DFT results

MnNbO4 in #119 / DFT-PBEsol / net spin moment: 0.66 μB/atom
Zr3Si5C8 in #156 / DFT-PBE / theoretical band gap: 0.83 eV